Calculated properties

| crystal | space group | case | functional | remark | result |
|---|---|---|---|---|---|
| Fe5Ge(11-20) slab | P-3m1 | 4.0 Å thin film | hybrid DFT (HSE06) | doubtful: it includes the strain energy of another functional's geometry | surface energy γ 1.7 J m⁻² |
| Ag2Hg6BiSbO12 | R-3 | - | DFT (r2SCAN) | doubtful: two programs disagree under PBEsol | Hill-averaged Poisson ratio 0.320; shear sound speed (polycrystalline) 1.556 km s⁻¹; θ_D from elastic constants 206.7 K |
| Zr3IrGa5 | P-62m | (10-10) surface, 5.7 Å film | hybrid DFT (HSE06) | - | work function φ 3.8 eV |
| Li2TeI6 | R-3 | 2D sheet, 2L | HSE06+D3 | - | ionization energy 6.9 eV |
| MgSn4Se5 | C2/m | - | SCAN+rVV10 | - | calculated band gap E_g 0.1 eV |
| Hf2CoAu | P21/m | (010) surface, 8.3 Å film | DFT (r2SCAN) | - | mean nearest-neighbor separation 2.544 Å; z_max − z_min of the slab's atomic positions 6.394 Å; shortest interatomic contact 2.465 Å |
| YRh2Sn(10-10) slab | P63/mmc | 11.5 Å thin film | DFT (r2SCAN) | - | N(E) within ~0.2 eV of E_F 0.644 states/eV per atom |
| TlCrOsO6 | P312 | (11-20) surface, 5.1 Å film | hybrid DFT (HSE06) | - | electron affinity 4.2 eV |
| LaPdSi(11-20) slab | P63/mmc | 6.3 Å thin film | r²SCAN+rVV10+SOC | - | calculated band gap E_g 0.0 eV |
| InGa6P2As5 | Imm2 | Al_Ga center (site 5 of 6), 1 out of 12 | DFT (r2SCAN) | - | lattice constant a 4.001 Å; b-axis length 4.008 Å; unit-cell parameter c 39.79 Å; average distance from the dopant site to its 4 nearest neighbors 2.425 Å; relative change in volume per atom 0.074 % |
| CdSn7O8 | P4mm | Li_Sn center (site 1 of 7), 1 out of 14 | r²SCAN+rVV10 | - | N(E) within ~0.4 eV of E_F 0.144 states/eV per atom |
| CoAl3 | P-3m1 | - | EAM (force field) | - | G_Hill 50.01 GPa; Hill-averaged Young's modulus 128.8 GPa; second-order elastic constant C11 134.0 GPa; second-order elastic constant C12 67.98 GPa; second-order elastic constant C13 73.79 GPa; second-order elastic constant C33 243.8 GPa |